We ran r2SCAN meta-GGA on monoclinic Ge5Sn2C5 (Pm) and found that its average nearest-neighbor distance for tin atoms is 2.273 Å.

We ran rev-vdW-DF2 on monoclinic Sn2Sb4S3Te5 (Pm) and found that its average nearest-neighbor distance for tin atoms is 2.668 Å.